Simulation summary

When oxygen on a monolayer of Pt on Pd(111) at +1% strain is calculated with the mean of r2SCAN and BEEF-vdW, the O adsorption energy at 1/4 ML coverage is -1.23 eV, the adsorption-induced work-function shift ΔΦ at θ = 1/4 ML is 0.13 eV and the energy change on swapping the surface and subsurface layers under oxygen is -0.10 eV per atom. We ran BEEF-vdW (VASP, free layers: 2, k points: 12, layers: 4) on oxygen on Ni(111) at -4.5% strain and found that its O adsorption energy at 1/4 ML coverage is -1.95 eV and its differential adsorption energy of oxygen on going from 1/4 to 1/2 monolayer is -0.62 eV. We ran HSE06 (VASP, on a learned potential's structure, coarse mesh) on the Mo Σ5(210) grain boundary and found that its γ_GB is 2.482 J m⁻². We ran r2SCAN (VASP, free layers: 3, k points: 12, layers: 6, spin orbit: False) on oxygen on a monolayer of Nb on W(110) and found that its O adsorption energy at 1/4 ML coverage is -5.03 eV, its differential adsorption energy of oxygen on going from 1/4 to 1/2 monolayer is -4.59 eV and its adsorption energy of oxygen on increasing the coverage from 1/2 to 1 ML is -3.73 eV. When As for Ge in plane 1 (site 4, with 2 Ti, 2 Ge and 1 Si as neighbours) at a contact of amorphous Ti0.33(Si,Ge)0.67 on Si0.5Ge0.5, sample 2 is calculated with DFT (r2SCAN), the volume change on adding the dopant is 1.07 Å^3, the residual energy after dopant removal is -7e-05 eV and the magnitude of the volume change remaining once the dopant is removed is 0.11 Å^3. We ran HSE06 (VASP, on relaxed structures, arrangements: 3, mesh: 1, relaxer: hse06) on arsenic diffusing across Si³⁺–O–Si⁴⁺ bridge 4 (∠Si–O–Si = 119°) in amorphous SiO2 containing an oxygen vacancy and carrying a net charge of +1 and found that its ΔE of the hop is 0.440 eV. When a Σ11(113) grain boundary in Mo with C at interstitial site 1, S at interstitial site 3 and a vacancy at the most open host site is calculated with PET-MAD (a learned potential, grain ang: 16, relaxed ang: 12), the E_seg per defect is -0.81 eV and the excess volume per unit grain boundary area is 1.00 Å. When an atom of arsenic inserted among 2 Ti and 6 Si neighbours in a void of the amorphous Ti0.50Si0.50 contact film on Si (sample no. 6, site no. 3) is calculated with r2SCAN (VASP, relaxed), the impurity segregation energy from the bulk is 0.44 eV, the change in n-type Schottky barrier height is 0.017 eV and the volume change on adding the dopant is 16.6 Å^3. We ran r2SCAN (our DFT code, on a learned potential's structure) on a Σ5 (100) twist grain boundary in Cu with O at interstitial site 2 and substitutional S at the tight site and found that its resistance-area product is 1.082 fΩ m². We ran HSE06 + spin-orbit coupling on substitutional Sb on Si site 4 (3 Ti and 2 Si neighbors) in layer 2 of the a-Ti0.50Si0.50/Si interface (sample 11) and found that its impurity segregation energy from the bulk is -1.56 eV and its change in n-type Schottky barrier height is -0.163 eV. We ran HSE06 (VASP, on a learned potential's structure, spin orbit: False) on the germanium jump along Si(IV)-S-Si(IV) in -3.9%-strained amorphous SiO2 (model B, across bridge 9, a 129° Si-O-Si bridge with O replaced by S) and found that its ΔE of the hop is -0.470 eV. When an O-covered Ag monolayer on Ag/Au(111) is calculated with the mean of r2SCAN and BEEF-vdW, the O adsorption energy at 1/4 ML coverage is -0.40 eV, the adsorption-induced work-function shift ΔΦ at θ = 1/4 ML is 1.27 eV and the energy change on swapping the surface and subsurface layers under oxygen is 0.00 eV per atom. We ran r2SCAN (our DFT code, on a learned potential's structure, mesh ang: 32) on a (11-24) grain boundary in Ru with O in hole 2 and found that its E_seg per defect is -1.26 eV. We ran HSE06 (VASP, on relaxed structures, arrangements: 3) on hydrogen migration via the Si¹⁺-O-Si⁴⁺ route in Si(110)/SiO2 interface model D (across path 16, ∠Si-O-Si = 140°) and found that its form. energy w.r.t. the atom in c-Si is -0.09 eV. We ran the mean of r2SCAN and BEEF-vdW on O-covered Os(0001) under a strain of +4% and found that its O adsorption energy at 1/4 ML coverage is -2.80 eV, its frequency of the oxygen vibration normal to the surface at 1/4 ML coverage is 463 cm-1 and its energy change on swapping the surface and subsurface layers under oxygen is 0.00 eV per atom. We ran DFT (r2SCAN) on a (11-23) grain boundary in Ru with S in hole 2 and P for its tight atom and found that its excess volume per unit grain boundary area is 1.05 Å and its resistance-area product is 1.008 fΩ m². When substitutional Se on Si site 1 (3 Ge and 1 Si neighbors) in layer 3 of the a-Ti0.33(Si,Ge)0.67/Si0.5Ge0.5 interface (sample 4) is calculated with r2SCAN (VASP, relaxed), the impurity segregation energy from the bulk is -1.15 eV, the change in n-type Schottky barrier height is -0.571 eV and the volume change on adding the dopant is 5.57 Å^3. When oxygen on Ir(111), after 30 L of O2 at 200 K is calculated with BEEF-vdW (VASP), the differential adsorption energy ΔE_diff of the last O adatoms is -1.14 eV and the mean ΔE_ads per adsorbed O atom is -1.29 eV. We ran r2SCAN (our DFT code, on a learned potential's structure, mesh ang: 28, transmission mesh ang: 130) on a (10-11) grain boundary in Ru with C at interstitial site 1, in a 2-fold supercell and found that its resistance-area product is 0.534 fΩ m². We ran kinetic Monte Carlo on r2SCAN (VASP) on oxygen adsorbed on a single atomic layer of platinum on iridium (111) after a dose of 1000 langmuir of O2 at 450 kelvin and found that its Θ(O) is 0.00 ML. We ran DFT (r2SCAN) on a Σ11(113) grain boundary in rhodium with phosphorus occupying interstitial position 2 and found that its E_seg per defect is -0.78 eV, its γ_GB is -0.54 J m⁻², its excess volume per unit grain boundary area is 1.18 Å and its resistance-area product is 0.615 fΩ m². We ran r2SCAN (VASP, relaxed, k points: 4) on the boron interstitial at site 2 (3 Ti, 2 Ge and 4 Si neighbours) in an amorphous Ti0.50(Si,Ge)0.50 contact layer on Si0.5Ge0.5 (sample 16) and found that its impurity segregation energy from the bulk is -0.1 eV, its change in n-type Schottky barrier height is -0.087 eV and its volume change on adding the dopant is 1.72 Å^3. When O2 on an O-precovered Pd monolayer on Ru(0001) (1/4 ML O) is calculated with r2SCAN (VASP, free layers: 2, k points: 12, layers: 5), the activation barrier for dissociation of O2 is 1.05 eV, the O2 dissociative adsorption energy E_ads is -0.13 eV and the surface work function φ prior to O2 adsorption is 5.94 eV. When the O atom jumping along Si(0)–Si(III)–O in Si(111)/SiO2 interface model E (entry 33, d(Si–Si) = 2.43 Å, ∠Si–O–Si = 131°) is calculated with hybrid DFT (HSE06), the form. energy w.r.t. the atom in c-Si is -2.01 eV, the ΔE of the hop is 6.56 eV and the migration energy barrier is 7.20 eV. When Ga for Si in plane 2 (site 6, with 2 Ti and 4 Si as neighbours) at a contact of amorphous Ti0.50Si0.50 on Si, wide sample 3 is calculated with r2SCAN (VASP, unrelaxed, cutoff ev: 500, datasets: semicore), the impurity segregation energy from the bulk is -0.88 eV and the change in n-type Schottky barrier height is 0.07 eV. We ran a tunnelling model on HSE06 + spin-orbit coupling on B for Si in plane 4 (site 1, with 4 Si as neighbours) at a contact of amorphous Ti0.50Si0.50 on Si, sample 1 and found that its decimal logarithm of the specific contact resistivity in ohm cm² is -9.03. When the Ru (10-11) grain boundary with S at interstitial site 2 is calculated with DFT (r2SCAN), the E_seg per defect is -1.29 eV, the γ_GB is -1.00 J m⁻², the excess volume per unit grain boundary area is 1.09 Å and the resistance-area product is 0.673 fΩ m². When a Σ7(123) grain boundary in Cu with O in hole 1 is calculated with DFT (r2SCAN), the E_seg per defect is -0.88 eV, the γ_GB is 0.37 J m⁻², the excess volume per unit grain boundary area is 0.561 Å and the resistance-area product is 0.779 fΩ m². We ran HSE06 (VASP, on relaxed structures, arrangements: 3, test path: True) on Si migration along O-Si⁴⁺-O at the Si(001)/SiO2 interface (model A, around site 17, Si-O-Si angles 142° and 165°) and found that its migration energy barrier is 0.3 eV. When Ge hopping along Si⁰-Ge(for Si³⁺)-CH2(for O) at a Si(110)/SiO2 interface, model G (entry 7: Si-Si 2.42 Å, Si-O-Si 128°) at +4.0% strain is calculated with PET-MAD (a learned potential), the form. energy w.r.t. the atom in c-Si is 1.86 eV and the ΔE of the hop is 0.230 eV. We ran the mean of r2SCAN and BEEF-vdW on the O/Ru(1 ML)/Rh/Ru(0001) system and found that its O adsorption energy at 1/4 ML coverage is -2.89 eV, its differential adsorption energy of oxygen on going from 1/4 to 1/2 monolayer is -2.46 eV, its adsorption energy of oxygen on increasing the coverage from 1/2 to 1 ML is -1.77 eV, its adsorption-induced work-function shift ΔΦ at θ = 1/4 ML is 0.24 eV, its frequency of the oxygen vibration normal to the surface at 1/4 ML coverage is 475 cm-1 and its energy change on swapping the surface and subsurface layers under oxygen is 0.065 eV per atom. We ran r2SCAN (our DFT code, free layers: 2, k points: 12, layers: 4) on oxygen on a monolayer of Co on Ni(111) and found that its O adsorption energy at 1/4 ML coverage is -2.83 eV and its adsorption-induced work-function shift ΔΦ at θ = 1/4 ML is 0.41 eV.